Simulation summary

[PET-OMat-S (machine-learned potential)] RbZrBr3 (P63/mmc, No. 194): bulk modulus = 17 GPa
[SevenNet-0 (machine-learned potential)] Ge3As4 (Fd-3m): bulk modulus = 66 GPa
[PET-OMAD-S (machine-learned potential)] Y5Bi3 (P63/mcm, No. 193): bulk modulus = 59 GPa
[PBE] Ga2AlSb3 (P3m1, No. 156): bulk modulus = 44 GPa
[PET-MAD-S 1.6 (machine-learned potential)] CsRbZrF6 (P-3m1, No. 164), P-3m1-ordered, unlike-pair fraction 100%: bulk modulus = 28 GPa
[RPBE] HgZnSSe (R3m, No. 160): bulk modulus = 56 GPa
[PET-OMat-S (machine-learned potential)] HfTi2W3N6 (P3m1): bulk modulus = 310 GPa
[PET-MAD-S 1.6 (machine-learned potential)] Sb3AlB2P6 (P31m, No. 157): bulk modulus = 43 GPa
[PET-MAD-S 1.6 (machine-learned potential)] Ga4AlAs5 (R3m, No. 160): bulk modulus = 64 GPa
[SevenNet-0 (machine-learned potential)] HfSnZr2O6Te2 (Fmm2, No. 42): bulk modulus = 28 GPa
[PET-OMat-S+D3(BJ) (machine-learned potential)] ZrTiCo2Bi2 (P-4m2, No. 115): bulk modulus = 132 GPa
[PBE] WPt (Pmma, No. 51): bulk modulus = 300 GPa